When Ca6AlSb2 (P-62m) is calculated with r2SCAN+rVV10 (remark: metallic, and in good metals electrons carry most of the heat), the B/G ratio is 1.84, the longitudinal elastic wave velocity (v_l) is 4.59 km s⁻¹, the sound velocity v_T (shear mode) is 2.58 km s⁻¹, the average sound speed v_avg is 2.87 km s⁻¹, the Θ_D is 271 K and the minimum phonon thermal conductivity is 0.55 W m-1 K-1. When YNi4Cu (P-6m2) is calculated with r²SCAN (remark: metallic, and in good metals electrons carry most of the heat), the B/G ratio is 2.14, the longitudinal elastic wave velocity (v_l) is 5.65 km s⁻¹, the sound velocity v_T (shear mode) is 3.03 km s⁻¹, the average sound speed v_avg is 3.38 km s⁻¹, the Θ_D is 423 K and the minimum phonon thermal conductivity is 1.2 W m-1 K-1. We ran r²SCAN on Ni12Sn3As (P4/mmm) (remark: metallic, and in good metals electrons carry most of the heat) and found that its B/G ratio is 2.24, its longitudinal elastic wave velocity (v_l) is 5.62 km s⁻¹, its sound velocity v_T (shear mode) is 2.97 km s⁻¹, its average sound speed v_avg is 3.32 km s⁻¹, its Θ_D is 430 K and its minimum phonon thermal conductivity is 1.2 W m-1 K-1. When La2NiO4 (I4/mmm) is calculated with r2SCAN+U, the B/G ratio is 2.04, the longitudinal elastic wave velocity (v_l) is 6.13 km s⁻¹, the sound velocity v_T (shear mode) is 3.34 km s⁻¹, the average sound speed v_avg is 3.72 km s⁻¹, the Θ_D is 465 K and the minimum phonon thermal conductivity is 1.3 W m-1 K-1.